Calculated properties

crystal & symmetry & case & method & H–N bond length at the defect [angstrom] & d(H···N) from the defect H to the closest acceptor it faces [angstrom] \\
\hline
h-BN & P63/mmc, #194 & interstitial hydrogen paired with magnesium on the boron site, at the measured lattice, charge 0, Cs symmetry & RPBE & 1.026 & 2.162 \\